DFT results

* KAgFe2Br8 (P-3): r2SCAN+U+rVV10 shifted to the HSE06 gap refractive index at 589 nm (across c) 2.30, refractive index at 589 nm (along c) 2.23
* C12H21NO (P21): r2SCAN+rVV10 shifted to the HSE06 gap refractive index at 589 nm (at 18° from c) 1.62, refractive index at 589 nm (along b) 1.62, refractive index at 589 nm (at 30° from a) 1.68
* Li7IrO6 (R3): r2SCAN shifted to the HSE06 gap refractive index at 589 nm (across c) 1.71, refractive index at 589 nm (along c) 2.17
* K2NpF8 (I4/mmm): r2SCAN shifted to the HSE06 gap refractive index at 589 nm (across c) 1.53, refractive index at 589 nm (along c) 1.55
* Sr2YMn2AlO7 (Ima2): r2SCAN+U shifted to the HSE06 gap refractive index at 589 nm (along a) 1.96, refractive index at 589 nm (along b) 1.95, refractive index at 589 nm (along c) 1.93
* NaPuVBr6 (P-31c): r2SCAN+U+rVV10 shifted to the HSE06 gap refractive index at 589 nm (across c) 1.93, refractive index at 589 nm (along c) 1.85
* α-Dy2S3: r2SCAN shifted to the HSE06 gap refractive index at 589 nm (along a) 2.87, refractive index at 589 nm (along b) 2.85, refractive index at 589 nm (along c) 2.90
* Ca2FeN2 (C2/m): r2SCAN shifted to the HSE06 gap refractive index at 589 nm (perpendicular to the ab plane) 3.25, refractive index at 589 nm (along a) 3.50, refractive index at 589 nm (along b) 3.54
* AgCu2PS4 (Pmn21): r2SCAN shifted to the HSE06 gap refractive index at 589 nm (along a) 2.84, refractive index at 589 nm (along b) 2.88, refractive index at 589 nm (along c) 2.90
* Rb2GeI2Cl2 (I4/mmm): r2SCAN+rVV10 shifted to the HSE06 gap refractive index at 589 nm (across c) 2.75, refractive index at 589 nm (along c) 2.30
* CsKGeBr4 (I4mm): r2SCAN+rVV10 shifted to the HSE06 gap refractive index at 589 nm (across c) 2.45, refractive index at 589 nm (along c) 2.02
* Sr3VN3 (P63/m): r2SCAN shifted to the HSE06 gap refractive index at 589 nm (across c) 2.42, refractive index at 589 nm (along c) 2.82
* NaPr2OsO6 (P21/c): r2SCAN shifted to the HSE06 gap refractive index at 589 nm (at 3° from c) 2.17, refractive index at 589 nm (nearly perpendicular to the bc plane) 2.22, refractive index at 589 nm (along b) 2.28
* Pr2CoPtO6 (P21/c): r2SCAN+U shifted to the HSE06 gap refractive index at 589 nm (nearly perpendicular to the bc plane) 2.40, refractive index at 589 nm (at 3° from c) 2.42, refractive index at 589 nm (along b) 2.45
* PuIBrCl (Imm2): r2SCAN+rVV10 shifted to the HSE06 gap refractive index at 589 nm (along a) 2.03, refractive index at 589 nm (along b) 1.86, refractive index at 589 nm (along c) 1.90
* LiCuU2O2Se2 (P-4m2): r2SCAN shifted to the HSE06 gap refractive index at 589 nm (across c) 2.67, refractive index at 589 nm (along c) 2.72
* KAuPaTe3 (Cmcm): r2SCAN+rVV10 shifted to the HSE06 gap refractive index at 589 nm (along a) 3.11, refractive index at 589 nm (along b) 2.85, refractive index at 589 nm (along c) 3.06
* Cs3MgH5 (I4/mcm): r2SCAN shifted to the HSE06 gap refractive index at 589 nm (across c) 1.73, refractive index at 589 nm (along c) 1.74
* Ca2PbMgBr8 (P2/m): r2SCAN+rVV10 shifted to the HSE06 gap refractive index at 589 nm (at 40° from a) 1.94, refractive index at 589 nm (at 40° from c) 1.97, refractive index at 589 nm (along b) 2.01
* TlTiVO6 (P42nm): r2SCAN shifted to the HSE06 gap refractive index at 589 nm (across c) 3.23, refractive index at 589 nm (along c) 2.90
* La4Au2O9 (Pbcn): r2SCAN shifted to the HSE06 gap refractive index at 589 nm (along a) 2.29, refractive index at 589 nm (along b) 2.06, refractive index at 589 nm (along c) 2.28
* LiBaB3S6 (Cc): r2SCAN shifted to the HSE06 gap refractive index at 589 nm (at 14° from c) 1.85, refractive index at 589 nm (along b) 2.26, refractive index at 589 nm (at 14° from a) 2.26
* ThTe2I2 (C2/m): r2SCAN+rVV10 shifted to the HSE06 gap refractive index at 589 nm (at 53° from c) 2.65, refractive index at 589 nm (along b) 2.68, refractive index at 589 nm (at 33° from a) 3.86
* RbKAu2S2 (Amm2): r2SCAN+rVV10 shifted to the HSE06 gap refractive index at 589 nm (along a) 2.49, refractive index at 589 nm (along b) 2.03, refractive index at 589 nm (along c) 2.33